KLaO2 (10-14) [R-3m] covered by NaI (110) [Fm-3m] by r²SCAN+rVV10 with HSE06 band edges => VBO (NaI relative to KLaO2) -0.727 eV, CBO (NaI relative to KLaO2) -1.39 eV
GaAs (110) [F-43m] covered by Ba2MgWO6 (110) [Fm-3m] by r²SCAN+rVV10 with HSE06 band edges => VBO (Ba2MgWO6 relative to GaAs) -3.21 eV, CBO (Ba2MgWO6 relative to GaAs) -0.225 eV
HfO2 (101) [P42/nmc] covered by CdSe (10-10) [P63mc], fit 3 by r²SCAN+rVV10 with HSE06 band edges => VBO (CdSe relative to HfO2) 2.44 eV, CBO (CdSe relative to HfO2) -2.40 eV
BaSnO3 (100) [Pm-3m] covered by TiS2 (0001) [P-3m1] by r²SCAN+rVV10 with HSE06 band edges => VBO (TiS2 relative to BaSnO3) 0.677 eV, CBO (TiS2 relative to BaSnO3) -1.29 eV
BeO (11-20) [P63mc] covered by BP (110) [F-43m] by r²SCAN+rVV10 with HSE06 band edges => VBO (BP relative to BeO) 2.73 eV, CBO (BP relative to BeO) -4.91 eV
MgO (100) [Fm-3m] covered by ZrSe3 (001) [P21/m] by r²SCAN+rVV10 with HSE06 band edges => VBO (ZrSe3 relative to MgO) 0.681 eV, CBO (ZrSe3 relative to MgO) -5.07 eV
Ga2O3 (100) [C2/m] covered by CaCrO4 (101) [I41/amd] by r²SCAN+rVV10 with HSE06 band edges => VBO (CaCrO4 relative to Ga2O3) 0.165 eV, CBO (CaCrO4 relative to Ga2O3) -0.443 eV
ThSe2 (001) [Pnma] covered by ThS2 (001) [Pnma] by r²SCAN+rVV10 with HSE06 band edges => VBO (ThS2 relative to ThSe2) -0.801 eV, CBO (ThS2 relative to ThSe2) -0.204 eV
P63/mmc BaAgSb(0001) on F-43m GaAs(111)A, fit 2 by r²SCAN+rVV10 with HSE06 band edges => VBO (BaAgSb relative to GaAs) 0.678 eV, CBO (BaAgSb relative to GaAs) -0.273 eV
Pbcn BiVO4(010) on R-3m Sb2Te3(0001) by r²SCAN+rVV10 with HSE06 band edges => VBO (BiVO4 relative to Sb2Te3) -2.99 eV, CBO (BiVO4 relative to Sb2Te3) 0.351 eV
F-43m GaAs(111)A on R-3m Bi2Se3(0001), fit 2 by r²SCAN+rVV10 with HSE06 band edges => VBO (GaAs relative to Bi2Se3) 1.08 eV, CBO (GaAs relative to Bi2Se3) 2.16 eV
Sr2Ta2O7 (010) [Cmcm] covered by BP (110) [F-43m] by r²SCAN+rVV10 with HSE06 band edges => VBO (BP relative to Sr2Ta2O7) 1.07 eV, CBO (BP relative to Sr2Ta2O7) -1.34 eV